Formula  Space group  System  Theory  Result
alpha-MoGe₂  -  +3% biaxial strain in the (001) plane  PBEsol  mean density of states in a window of roughly ±0.4 eV centred on E_F 0.154 states/eV per atom; elastic strain energy 28.53 meV per atom; half-trace of the in-plane stress tensor (compression negative) 9.421 GPa
Pt4B3  C2/c  on the lattice of Ni4B3  PBE  mean density of states in a window of roughly ±0.4 eV centred on E_F 0.220 states/eV per atom
MoSi₇C₈  R3m, no. 160  -0.5% uniaxial strain along [0001]  PBEsol  mean density of states in a window of roughly ±0.4 eV centred on E_F 0.120 states/eV per atom; elastic strain energy 0.426 meV per atom; uniaxial tensile stress (negative in compression) -2.571 GPa
TaW₂MoSe₈  Pmm2, no. 25  -  rSCAN  mean density of states in a window of roughly ±0.4 eV centred on E_F 0.239 states/eV per atom